r2SCAN run on a-In-Ga-O (cation ratio In:Ga = 1:2), In atom (bonded to 6 O; 3.36 Å from the defect) at interstitial H (charge +1; as a hydroxyl; nearest metals Ga at 2.4 Å, Ga at 2.4 Å, Ga at 3.0 Å, Ga at 3.1 Å and In at 3.4 Å) (remark: such values missed their lab check, which had only other elements; a learned potential made the glass) finished: ¹¹⁵In NMR quadrupolar coupling parameter C_Q = 194 MHz, quadrupolar asymmetry parameter η_Q = 0.44
HSE06 on r²SCAN geometries run on amorphous In-Zn oxide (In:Zn = 1:1), O atom (bonded to 2 In and 2 Zn; 2.96 Å from the defect) at an O vacancy with one H 2.0 Å away (charge -1; as H on metal; the missing O was bonded to 3 In and 1 Zn; the metals nearest to the vacant site are Zn at 1.5 Å, In at 2.0 Å, In at 2.3 Å, In at 2.8 Å and In at 3.0 Å) (remark: such values missed their lab check; a learned potential made the glass; it may ionize in a larger cell; metals trap two of the electrons, and in HSE06 such forms are almost never as stable as charge +1) finished: ¹⁷O QCC (C_Q) = 1.53 MHz
r2SCAN run on amorphous phase of In-Ga-Zn-O with 2:1:3 cation stoichiometry, O atom (bonded to 2 In and 2 Zn; 2.60 Å from the defect) at interstitial H (charge +1; as a hydroxyl; nearest metals Zn at 2.4 Å, Zn at 2.4 Å, In at 2.5 Å, In at 2.6 Å and In at 2.7 Å) (remark: such values missed their lab check; a learned potential made the glass) finished: ¹⁷O QCC (C_Q) = -2.07 MHz, quadrupolar asymmetry parameter η_Q = 0.60
BEEF-vdW on rev-vdW-DF2 geometries run on α-quartz SiO2(10-10) with 7.6 vicinal silanols per nm², ordered monolayer of the aminosilane C10H17NSi (O-H* + R-SiMe2(NMe2) → O-SiMe2R* + HNMe2, R = phenyl), 2.55 molecules per nm², 2 per cell (remark: not checked against measurements) finished: ΔE_rxn per molecule (vs uncoated surface + gas, negative if favourable) = -0.67 eV
r2SCAN run on aluminum antimonide (space group F-43m, #216), in tension along [111], other stresses relaxed finished: elastic modulus E in the small-strain limit = 100 GPa
ωB97M-V//ωB97X-D3(BJ) run on the gas-phase protolysis Ti(OH)2F2 + H2O → Ti(OH)3F + HF finished: Eckart-barrier tunneling enhancement factor at the highest saddle point at 100 °C = 1, Eckart-barrier tunneling enhancement factor at the highest saddle point at 200 °C = 1, Eckart-barrier tunneling enhancement factor at the highest saddle point at 300 °C = 1, Eckart-barrier tunneling enhancement factor at the highest saddle point at 400 °C = 1
r²SCAN on HSE06 geometries run on β-silicon nitride, silver at an interstitial site (Ag_i), charge -2, spin 1/2, about Cs symmetry, nucleus: N with 3 Si at 1.73 to 1.77 Å, 3.38 Å from the atom with the most spin, mean of 2 alike (remark: this charge is never the stable one) finished: ¹⁴N quadrupole coupling constant e²qQ/h = -2.28 MHz, local spin population from Voronoi analysis = 0.026 electrons
HSE06 on r²SCAN geometries run on surface formed when 6.3 F atoms per nm² are added to clean Ge(100) with p(2×2) dimer buckling, recoil ejection of GeF from the surface, kick along the outward normal to the group GeF as a whole, which has 3 Ge-Ge bonds to the surface and whose Ge lies 1.64 Å below the highest atom, 1.28 nm² cell at 0 K (remark: the same calculation in r2SCAN missed its lab check on differences between elements' cohesive energies) finished: frozen-geometry removal energy E_rem of neutral GeF = 4.78 eV
DD-PBE0 on HSE06 geometries run on monoclinic zirconia (space group P21/c, #14), germanium–niobium defect pair (GeZr–NbZr), charge 0, spin 1/2, about C1 symmetry, nucleus: Ge with 3 O at 1.84 to 1.86 Å, part of the defect and with the most spin (remark: this charge is never the stable one) finished: ⁷³Ge quadrupolar coupling constant = 29.4 MHz, local spin population from Voronoi analysis = 0.475 electrons
r²SCAN on HSE06 geometries run on α-Al2O3 (space group R-3c), Au on Al's site, charge +1, spin 1/2, about C1 symmetry, nucleus: O with 3 Al at 1.91 to 2.08 Å and 1 Au at 2.01 Å, 2.01 Å from the atom with the most spin finished: ¹⁷O nuclear quadrupole coupling e²Qq/h = -6.70 MHz, local spin population from Voronoi analysis = 0.033 electrons
PBEsol on HSE06 geometries run on wurtzite GaN (space group P63mc), Sc on Ga's site next to a vacancy of Ga, charge -1, spin 1, about Cs symmetry, nucleus: Ga with 4 N at 1.92 to 1.94 Å, 1.93 Å from the atom with the most spin, mean of 2 alike finished: e²qQ/h for ⁶⁹Ga = 7.49 MHz, local spin population from Voronoi analysis = 0.001 electrons
ωB97X-D3(BJ) run on transition state of the gas-phase protolysis Ti(N(CH3)2)2Cl2 + HCOOH → Ti(N(CH3)2)2(HCOO)Cl + HCl, singlet path finished: magnitude of the imaginary vibrational frequency = 117 cm⁻¹, net charge of the first reactant fragment from Hirshfeld population analysis = 0.07 e
r2SCAN run on macedonite (lead titanate), palladium at an interstitial site (Pd_i) finished: Q_Bader(Pd), q = +2 = 0.76 e, Q_Bader(Pd), q = +1 = 0.47 e, Q_Bader(Pd), q = 0 = 0.13 e
binary-encounter-Bethe (BEB) theory on Hartree-Fock orbitals with an ωB97M-V threshold run on gaseous InH2(NH3), name: amminedihydridoindium (remark: this method missed its lab check) finished: peak electron-impact total ionization cross section (TICS) = 8.52 Å²
r²SCAN+rVV10//rev-vdW-DF2 run on BH3 on F-precovered Ir(211) (14.6 F/nm²), 1.09 nm² cell (remark: the same calculation in rev-vdW-DF2 missed its lab check on clean surfaces; the layer rearranges into a higher form than its reference, and a lower one may exist; an adsorbed state may be short-lived; the layer has a lower arrangement that the search missed) finished: ΔΔE_ads vs. clean surface (positive = weaker binding) = 0.47 eV
RPBE//rev-vdW-DF2 run on the reaction CH3CH2CH2CH3* → CH3CH2CH2CH2* + H* on Al-terminated Ni2Al3(10-11) finished: transition-state energy referenced to the vapor-phase reactant = 1.33 eV
r2SCAN run on amorphous phase of In-Ga-Zn-O with 1:3:2 cation stoichiometry, O atom (bonded to 1 In, 2 Ga and 1 Zn; 3.71 Å from the defect) at interstitial H (charge +1; as a hydroxyl; nearest metals Ga at 2.4 Å, Ga at 2.5 Å, Ga at 2.5 Å, Zn at 2.6 Å and In at 3.1 Å) (remark: not checked against measurements; a learned potential made the glass; without the cell's charged background, about 0.2 eV higher per unit of positive charge; with the core hole its sign may differ) finished: O 1s binding energy shift in the initial-state approximation, relative to the O mean in the pristine film = 0.23 eV, initial-state oxygen 1s core-electron binding energy minus that of the same atom without the defect = 0.37 eV
r²SCAN on HSE06 geometries run on cubic yttrium oxide (space group Ia-3, #206), nitrogen–hydrogen defect pair (N_O–H_i), charge +1, spin 1/2, about C1 symmetry, nucleus: N with 1 H at 1.04 Å and 4 Y at 2.40 to 2.60 Å, part of the defect and with the most spin (remark: this charge is never the stable one; the sign means little, as η is near 1) finished: ¹⁴N quadrupole coupling constant e²qQ/h = 4.42 MHz
r²SCAN on HSE06 geometries run on wurtzite AlN (space group P63mc), Hf on Al's site next to Zr on Al's site, charge +1, spin 1/2, about C1 symmetry finished: summed spin population Σρ(Al) = 0.13 electrons, summed spin population Σρ(Hf) = 0.26 electrons, summed spin population Σρ(N) = 0.30 electrons, summed spin population Σρ(Zr) = 0.31 electrons
RPBE run on one adsorbed Au atom on an Al(100) substrate (remark: the same calculation in r2SCAN+rVV10 missed its lab check on metal adatoms) finished: energy change on adsorbing an isolated atom on the surface (negative if bound) = -3.371 eV
HSE06 (relaxed in HSE06) + transition-state theory with r²SCAN prefactors run on V_O in amorphous In-Ga-O (In:Ga = 3:1 at. ratio), 180-atom sample no. 6 (remark: a learned potential made the glass; not checked against measurements; corrected for the glass's own relaxation) finished: log10 of the defect diffusion coefficient in cm²/s at 200 °C, with the Fermi level at the CBM and trapping at charge 0 = -14.0
HSE06 (partly with r²SCAN force constants) + T-matrix and Boltzmann transport run on monoclinic hafnium oxide, nitrogen incorporated on the oxygen sublattice (NO), threefold O site, charge +4, 1 unpaired electron, N relaxed off the site, like an interstitial beside a vacancy, no free-carrier scattering, 1e20 defects/cm³, averaged over directions (remark: the same calculation in r2SCAN missed its lab check on dopants that give free carriers; the defect's scattering is probably a little low; leaves out scattering by the defect's spin or reorientation; the host's anharmonic force constants fit less well than usual) finished: lattice thermal conductivity (LTC) at T = 200 K = 13.3 W m⁻¹ K⁻¹, lattice thermal conductivity (LTC) at T = 400 K = 7.53 W m⁻¹ K⁻¹, lattice thermal conductivity (LTC) at T = 600 K = 5.46 W m⁻¹ K⁻¹
LAK on r²SCAN geometries run on a-In-Ga-O (cation ratio In:Ga = 1:5), Ga atom (bonded to 5 O at 1.88 to 2.00 Å) (the higher in coupling of 2 such), defect-free, quenched sample 4 (remark: such values missed their lab check; a learned potential made the glass) finished: ⁷¹Ga NMR quadrupolar coupling parameter C_Q = 8.4 MHz
PBEsol run on single CuInP2S6-type layer of CuInP2Se6, at +4% biaxial strain, uniform polarization reversal at fixed lattice (remark: not checked against measurements) finished: ferroelectric switching barrier = 130.65 meV per 10-atom cell
ωB97X-D3(BJ) run on transition state of the gas-phase protolysis B(CH3)3 + CH3C(O)OH → B(CH3)2(OC(CH3)(O)) + CH4, singlet path finished: incipient H–C bond distance = 1.35 Å, Mayer bond index for the forming H-C bond = 0.45
r²SCAN+rVV10 run on W(110) with half a monolayer of O adsorbed at three-fold hollows in a (2×1) pattern, surface W atom (bonded to 2 O and 10 W, and to S of the adsorbate; 1.1 Å below the adsorbate-free surface's top heavy atom) beside reacted EtSH (split into C2H5S (on W) and H (on W)), coverage 0.88 per nm² (remark: other products may be lower) finished: distance from W to its nearest bonded O neighbour = 2.06 Å, largest bonded W–O distance = 2.10 Å, shortest W-W bond distance = 2.69 Å, d_max(W–W) = 3.19 Å, distance from surface W to the bonded S atom of the adsorbate = 2.51 Å
PBEsol on r²SCAN+rVV10 geometries run on (111)-oriented polar orthorhombic HfO2 (space group Pca2_1) between short-circuited (0001)-oriented ruthenium electrodes, 6 cation planes thick, hcp Ru strained to fit the film, abrupt single-domain model, polarization counted from cubic fluorite, with 1/2 O added and 1/2 H added for each outermost cation at its top interface, polarized toward the top interface (remark: not checked against measurements) finished: internal electric field along the film normal (positive along the polarization) = 1.2 MV/cm
RPBE run on single Ag adatom on bare CoSi2(111), ending in a Si-Co-Si trilayer (remark: the same calculation in r2SCAN+rVV10 missed its lab check on metal adatoms) finished: energy change on adsorbing an isolated atom on the surface (negative if bound) = -2.376 eV
LAK on r²SCAN geometries run on a-In-Zn-O (cation ratio In:Zn = 1:5), Zn atom (bonded to 4 O at 1.93 to 2.00 Å), defect-free, quenched sample 4 (remark: such values missed their lab check; a learned potential made the glass; the sign means little, as η is near 1) finished: C_Q(⁶⁷Zn) = -16.7 MHz
RPBE//r²SCAN+rVV10 run on clean GaAs(110), etch step (*As)2(*AsH)GaBr → the surface without it + GaBr(g) (GaBr leaving; once the site has reacted with 1 HBr), 1.35 nm² cell (remark: not checked against measurements; it's only for a move to another site) finished: ΔE_rxn to the adsorbed (pre-desorption) products = 0.99 eV
ωB97M-V//ωB97X-D3(BJ) run on TiI4 + GeH2 → Ti(GeH2I)I3 (insertion, gas phase) (remark: this method missed its lab check on transition metals' reaction enthalpies; a species has a lower, rearranged form) finished: enthalpy change from reactants to products at 298 K = -119.7 kJ/mol, free enthalpy of reaction Δ_rG at 100 °C and 1 bar = -66.4 kJ/mol, free enthalpy of reaction Δ_rG at 200 °C and 1 bar = -51.3 kJ/mol, free enthalpy of reaction Δ_rG at 300 °C and 1 bar = -36.2 kJ/mol, free enthalpy of reaction Δ_rG at 400 °C and 1 bar = -21.1 kJ/mol
LAK on r²SCAN geometries run on a-In-Zn-O (cation ratio In:Zn = 1:2), In atom (bonded to 5 O; 2.64 Å from the defect) at an O vacancy holding two H (charge +2; as one H on metal and a hydroxyl; the missing O was bonded to 2 In and 2 Zn; nearest metals Zn at 1.9 Å, In at 2.4 Å, Zn at 2.7 Å, In at 2.7 Å and Zn at 3.1 Å) (remark: such values missed their lab check, which had only other elements; a learned potential made the glass) finished: ¹¹⁵In NMR quadrupolar coupling parameter C_Q = -163 MHz